PBE0-D3(BJ)//ωB97X-D3(BJ) run on gas-phase electron-impact dissociative ionization e + PtO(OH)2 → Pt(OH)2⁺ + O + 2e (remark: not checked against measurements; a ground state's spin is unsure) finished: thermodynamic threshold (T = 0 K) = 12.55 eV
r2SCAN + a Boltzmann size-effect model run on orthorhombic RuSb in Pnma, orthorhombic, (010) top surface, current along [100], single crystal with fully diffuse surfaces (remark: not checked against measurements; its bulk resistivity comes from a calculation that missed its lab check) finished: resistivity at 295 K for a film thickness of 5 nm = 115 μΩ·cm, resistivity at 295 K for a film thickness of 10 nm = 106 μΩ·cm, resistivity at 295 K for a film thickness of 20 nm = 101 μΩ·cm
DFT-r2SCAN run on TiSi2 in Fddd, interstitial Au finished: q_Bader(Au) = -2.37 e, μ(Au) = 0.0 μ_B, relaxation volume = 29.4 Å3, closest Au-Si contact = 2.28 Å, closest Au-Ti contact = 2.66 Å
ωB97M-V/SMD//B3LYP-D4 run on aqueous reaction Si(NH2)2F-NHSiH3 + HF2⁻ (Si–N scission, SiN_x cluster model), 4 further explicit waters, etchant at 1 mol/L, associative path (remark: this method missed its lab check; probably overstates the barrier, as another protonated group would leave first; another path, with a much lower barrier, may be taken instead; ωB97M-V's Si-N barriers are far below those from measured etch rates) finished: Gibbs energy of activation at 25 °C taken as the largest increase from the reactants or any preceding minimum = 46.8 kJ/mol, log10 k (Eyring, per bond, k in s⁻¹, 25 °C, 1 M etchant) = 4.6
DFT-PBEsol run on GaN (wurtzite), Mg content 4.17% and Sn content 4.17% of cation sites, stress-free, one quasi-random Ga44Mg2Sn2N48 cell, single domain (remark: not checked against measurements) finished: stiffness matrix element C11 = 329 GPa, stiffness matrix element C12 = 125 GPa, stiffness matrix element C13 = 92 GPa, stiffness matrix element C33 = 360 GPa, stiffness matrix element C44 = 87 GPa
transition-state theory on r2SCAN+rVV10 (no better than guessing on published processes) run on bare Ru(0001) versus amorphous HfO2 with 6.7 OH per nm², initial uptake of HfCl4 after the inhibitor butylamine (100 Pa; a full layer wherever it stays), precursor at 10 Pa (remark: this method missed its lab check on sticking probabilities; first steps on ideal surfaces, not a film's selectivity; one patch of a glass that a learned potential made; this approach missed its lab check on selectivity; uptake on Ru(0001) may be too high) finished: log10 of the ratio of the uptake rate on Ru(0001) to that on HfO2 at 150 °C = 0.0
optB88-vdW//rev-vdW-DF2 run on reaction Mo(N(CH3)2)2* → Mo(N(CH3)2)* + N(CH3)2* on Si-terminated hexagonal MoSi2(10-11) (remark: this method puts whole depositions too far uphill) finished: energy change of the surface reaction, each species adsorbed on its own = -0.20 eV
r2SCAN+rVV10//rev-vdW-DF2 run on reaction Ru(chd)(CO)* → Ru(chd)* + CO* on Ru/Si-terminated CsCl-type RuSi(110), chd: 1,3-cyclohexadiene (remark: the same calculation in rev-vdW-DF2 missed its lab check) finished: E_a from the adsorbed reactant = 0.72 eV
r2SCAN+rVV10 run on H-covered Ge(001)-2×1 with one C atom in place of the first atom's dimer partner, reaction H* + H* → H2(g) (recombinative desorption) at neighbouring atoms of two dimers in one row (Ge-H and Ge-H), 2.56 nm² cell finished: TS distance between the two H atoms that become bonded = 0.92 Å, R(Ge-H) in the transition-state geometry, shorter of the two bonds broken = 1.96 Å, TS bond length of the longer of the two Ge–H bonds that are cleaved = 1.97 Å, lower bound on the size of the imaginary frequency along the reaction coordinate at the TS = 128 cm⁻¹
B2GP-PLYP-D3(BJ)//ωB97X-D3(BJ) run on gaseous MoO(acac)2, name: bis(acetylacetonato)oxomolybdenum (remark: not checked against measurements; a ground state's spin is unsure) finished: adiabatic EA = 0.48 eV, vertical electron detachment energy of the anion = 1.37 eV
HSE06 on r2SCAN geometries run on a-In–Ga–Zn–O with cation ratio In:Ga:Zn = 2:1:3, O atom (bonded to 1 In, 1 Ga and 2 Zn at 1.97 to 2.17 Å), defect-free, quenched sample 1 (remark: such values missed their lab check; a learned potential made the glass) finished: ¹⁷O quadrupolar coupling constant C_Q = -3.30 MHz
DFT-HSE06 run on interstitial O near the a-HfO2/a-InGaZn4O7 interface, 4.3 Å into the amorphous HfO2 from interface 1, bonded to 2 Hf + 1 O at charge +2, bonded to 3 Hf at charge -2 (remark: one site in one model) finished: total spin moment in charge state -2 = 0.00 μ_B, shortest bond distance from the O atom, to a neighbouring Hf, charge state -2 = 2.02 Å, partial charge of the oxygen atom from intrinsic atomic orbitals, charge state -2 = -0.75 e
DFT-r2SCAN run on H_i in a-In-Ga-O (In:Ga = 1:1), mean over samples, Fermi level at the conduction band minimum, against ½H2 (remark: a learned potential made the glass; not checked against measurements) finished: formation energy at the most stable site in charge state +1 = -1.29 eV, ΔE_f(q = -1) at the lowest-energy site, with q = -1 limited to the hydride = 1.01 eV
r2SCAN+rVV10 run on a-WO3 with 4.1 OH/nm² (W native oxide model), reaction [C4H9O3P]H* + MoCl5 → [C4H9O3P]MoCl4* + HCl at a full inhibitor layer of butylphosphonic acid (bound by BuPO3H2 + OH* → PC4H10O3* + H2O; 1.4 per nm²), less one molecule per cell,, 1.46 nm² cell (remark: not checked against measurements; from a constrained structure, not a true saddle; one patch of a glass that a learned potential made; the true top may be higher) finished: energy of the transition state with respect to the separated reactants = -0.39 eV, E_TS − E_IS, with the adsorbed state as initial state (IS) = 0.63 eV
HSE06-D3(BJ)//r2SCAN+rVV10 run on fluorinated α-Al2O3(0001), with 15.3 F per nm², reaction Al* + 3 F* + CH3OH(g) → Al vacancy + AlF2(OCH3)(g) + HF(g) at a top Al atom (originally bonded to 3 O and 3 F), 1.37 nm² cell (remark: r2SCAN+rVV10 missed its lab check on which materials etch) finished: energy change of the overall reaction per etched atom = 5.06 eV
HSE06-D3//r2SCAN+rVV10 run on Nb(NMe2)5 adsorbed on α-cristobalite SiO2(101) with 4.9 single silanols per nm², coverage 0.61 per nm², intact (remark: the same calculation in r2SCAN+rVV10 missed its lab check) finished: adsorption energy (negative if bound) = -0.96 eV